Computed values

crystal & symmetry & case & functional & result & measured \\
\hline
hcp La & P63/mmc & - & DFT (LDA) & lattice constant a 3.566 Å; lattice constant c 5.915 Å; density 7.082 g/cm³; mean distance to the nearest neighbour 3.566 Å; shortest distance from La to its first shell of neighbours 3.566 Å; longest distance from La to its first shell of neighbours 3.604 Å & La (dhcp, P63/mmc): density = 6.146 g/cm³ (297 K) \\
tetragonal ordered Hf$_{0.25}$Ti$_{0.25}$Zr$_{0.5}$O$_{2}$ & P$\bar{4}$2m, No. 111 & -3% uniaxial strain along [001] & DFT (LDA) & volume 10.3 Å³ per atom & - \\